double perovskite La2ZnIrO6 by vdW-DF-C09 => calculated energy gap 0.00 eV
LaY2IrO7 in Cmcm by AM05 (remark: doubtful: it includes the strain energy of another functional's geometry) => energy relative to the composition-weighted average of La3IrO7 and Y3IrO7 in their Cmcm forms -25.06 meV per atom
Ta13Mo3 in Amm2, #38, Vac_Ta^{×} defect (site 5 of 7), supercell size: 32 atoms by r2SCAN+SOC => electronic DOS in a window of about ±0.4 eV centered on the Fermi energy 1.068 states/eV per atom
V9W in P21/m by DFT (PBEsol) => electronic DOS in a window of about ±0.4 eV centered on the Fermi energy 1.470 states/eV per atom